compound	symmetry	experiment	functional	remark	total (electronic + ionic) dielectric constant
Ta2O5	Cmmm	Ta2O5 (phase not stated): static permittivity 26	r²SCAN	doubtful: two programs disagree under PBEsol	269.1
Li₂YGaTe₄	I4̄, No. 82	-	GGA-PBEsol	-	9.0